- gas-phase oxidative addition Rh(C2H4)Cp + GeH4 → RhH(C2H4)(GeH3)Cp: ωB97X-D3(BJ) S(products) − S(reactants) at 298 K and 1 bar -146.6 J/(mol K), zero-point energy difference (products minus reactants) 11.7 kJ/mol